First-principles data

Within revTPSS, wulfenite (PbMoO4) is found to have a computed band gap Eg of 2.61 eV.

Within LAK, AlN is found to have a computed band gap Eg of 5.34 eV. In experiments on it, the band gap is 6.0 eV (wurtzite, 300 K).

Within HSE06@PBE, InAl2PAs2 in P3m1 (-2.25% strain applied along the [1-100] axis) is found to have a computed band gap Eg of 1.30 eV.

Within DFT (PBEsol), AlBN2 in P-4m2 (shear strain of +4.5% between the [001] and [100] directions) is found to have a computed band gap Eg of 2.37 eV.

LiBeAs in P4/nmm was studied in DFT-LDA, where its computed band gap Eg equals 0.93 eV.

Within DFT (PBEsol), NiCu2 in Immm is found to have a computed band gap Eg of 0.00 eV.

Within HSEsol, B3 ZnO is found to have a computed band gap Eg of 2.28 eV. Experimentally, it has a band gap of 3.27 eV (zinc blende).

Within RPBE, face-centered cubic Ba is found to have a computed band gap Eg of 0.00 eV. Experimentally, Ba (bcc, Im-3m) has a band gap of 0 eV (a metal, no gap).

GaBP2 in P3m1 (at 6 GPa) was studied in HSE06@PBE, where its computed band gap Eg equals 0.86 eV.

Within HSE06@PBE, Al3P2As in P3m1 is found to have a computed band gap Eg of 2.02 eV.

Ta2VB6 in R-3m was studied in DFT (PBE), where its computed band gap Eg equals 0.00 eV.

zincblende CdSe ((001)-plane biaxial strain: +2.4%, cell clamped out of plane) was studied in DFT (PBEsol), where its computed band gap Eg equals 0.33 eV. As measured, unstrained CdSe (sphalerite, F-43m) has a band gap of 1.7 eV (300 K, direct).

SrMg2As2 in P-3m1 was studied in DFT (PBEsol), where its computed band gap Eg equals 1.25 eV.

Within GW (G0W0@PBE), BeZnS2 in P3m1 (+3% uniaxial strain along [0001]) is found to have a computed band gap Eg of 4.21 eV.

Within HSE06@PBE, AlAs (+1.6% strain applied along the [001] axis) is found to have a computed band gap Eg of 2.03 eV. Measurements on unstrained AlAs (F-43m) find a band gap of 2.16 eV (approximate).

HfNbB2 in R-3m (cell parameters taken from HfNbC2) was studied in DFT (r2SCAN), where its computed band gap Eg equals 0.00 eV.